Simulation summary

r²SCAN+rVV10 run on AlBS3 (Cmc21) finished: distance to the convex hull = 38 meV atom⁻¹, cohesive energy Ec = 4.69 eV per atom, mass density = 2.66 g/cm3
r²SCAN run on Mg3Pt2In (Cmmm) finished: occupation n_5d per Pt atom = 9.4, occupied Pt 5d band centre relative to EF = -3.22 eV, occupation n_5s per In atom = 1.4, occupied In 5s band centre relative to EF = -6.37 eV, occupation n_5p per In atom = 3.1, occupied In 5p band centre relative to EF = -3.36 eV
r²SCAN+rVV10 run on CsZn2SbBr8 (R-3) finished: electron effective mass in the ab plane = 0.65 m₀, electron effective mass along the c axis = 7.5 m₀
HSE06 run on Ca5Y7Al16Cr2Si2O48 (P1) finished: largest unsigned sphere-projected magnetic moment among chromium sites = 1.66 μ_B
r²SCAN+rVV10 run on RbK2US4 (P2/m) finished: heat of formation = -1.57 eV per atom
r²SCAN run on Y2Pd4ZnGe3 (P-4m2) finished: avg. Bader charge (Y) = 1.80 e, avg. Bader charge (Pd) = -0.86 e, avg. Bader charge (Zn) = 0.21 e, avg. Bader charge (Ge) = -0.13 e
r²SCAN run on Ag3InF8 (P1) finished: electron effective mass = 0.82 m₀
r²SCAN run on ErCo3B2 (P6/mmm) finished: mean local plus induced spin moment per Co atom = 0.37 μ_B